DFT results

DFT (PBEsol) run on ScInSi2O7 (C2, no. 5), Sb_Si, 1 out of 6 finished: lattice constant a = 6.623 Å, lattice constant b = 8.752 Å, lattice constant c = 4.760 Å, mean distance from the doped site to its 4 nearest neighbours = 2.016 Å, change in volume per atom = 3.510 %
RPBE run on tin silicide SnSi3 (R3m, no. 160), (11-20) surface plane, 4.0-Å-thick slab passivated with hydrogen finished: ionization potential = 4.97 eV